DFT results

Within HSE06-D3(BJ) on r2SCAN+rVV10 geometries, a stack of α-In2Se3-type In2S3 (fourfold side down), α-In2Se3-type In2S3 (fourfold side up) and α-In2Se3-type In2S3 (fourfold side down) (bottom to top) in AbBcA BaCcB CaAbC stacking (stacking notation starts at the bottom, capitals mark anions) (remark: not checked against measurements) is found to have an electrostatic potential step Δφ across the slab (vacuum above minus below) of -1682.5 mV and an out-of-plane 2D polarization (positive upward) of -14.897 pC/m.

Within rev-vdW-DF2, the PtSe2 (top)/HfS2 (bottom) bilayer with antiparallel alignment and AbC BaC stacking (stacking listed bottom to top, anions in uppercase, layers strained to a common in-plane lattice constant) (remark: not checked against measurements) is found to have an electrostatic potential step Δφ across the slab (vacuum above minus below) of -123.5 mV, an interlayer C-mode frequency (rigid-layer approximation) of 11.4 cm^-1 and a layer-breathing mode (LBM) frequency for rigid layers of 26.1 cm^-1.